DFT results

Formula  Symmetry  Functional  Remark  Result
TiNbRhIr  I-4m2  r2SCAN  -  plasma frequency 5.32 eV; rms Fermi velocity 4.25 ×10⁵ m/s; resistivity times mean free path 8.00 ×10⁻¹⁶ Ω m²; lowest plasma frequency 4.97 eV; highest plasma frequency 5.49 eV; resistivity times mean free path along best axis 7.54 ×10⁻¹⁶ Ω m²
vanadium diselenide (VSe2)  Fmm2  r²SCAN+rVV10  elastically unstable  elastic constant (C11) 142 GPa; elastic constant (C12) 14.3 GPa; elastic constant (C13) 46.6 GPa; elastic constant (C22) 39.4 GPa; elastic constant (C23) 6.4 GPa; elastic constant (C33) 142 GPa
Y2FeSi2  Immm  r2SCAN  -  nearest neighbours (Fe–Si) 2.38 Å; nearest neighbours (Y–Si) 2.98 Å
C16H17CuNO4S  P-1  r²SCAN+rVV10  -  field gradient Vzz (N) -7.79 ×10²¹ V/m²; field gradient's asymmetry (N) 0.15; quadrupole coupling size (N) 3.85 MHz; highest NQR line (N) 3.03 MHz; field gradient Vzz (Cu) -16.8 ×10²¹ V/m²; field gradient's asymmetry (Cu) 0.01
Tl3Ce3NpSe8  R-3m  HSE06  -  calculated band gap 1.39 eV
Sr2Zn2O2TeSe  P3m1  r2SCAN  -  electrons per atom (filled shells, Zn 3d) 10; band centre from the valence band top (filled shells, Zn 3d) -6.75 eV; electrons per atom (filled shells, O 2p) 5.4; band centre from the valence band top (filled shells, O 2p) -2.59 eV; electrons per atom (filled shells, Te 5s) 1.9; band centre from the valence band top (filled shells, Te 5s) -11.11 eV
Ca5Zn4In  P4/mmm  r2SCAN  -  nearest neighbours (Ca–Zn) 3.16 Å; nearest neighbours (Ca–In) 3.32 Å
SrReO4Cl  C2/m  r2SCAN  -  mean Bader basin volume (Sr) 17.5 Å³; mean Bader basin volume (Re) 11.8 Å³; mean Bader basin volume (O) 18.2 Å³; mean Bader basin volume (Cl) 36.0 Å³